compound	symmetry	system	theory	average outward movement of the atoms coordinating the defect site [Å]	max. displacement of host atoms [Å]
NbTaCN	R3m, rhombohedral	neutral nitrogen vacancy, simulation box of 28 atoms	PBEsol	-0.003	0.060
Zr7HfN8	C2/m, monoclinic	neutral zirconium vacancy (site 3 of 4), simulation box of 32 atoms	r2SCAN	0.101	0.142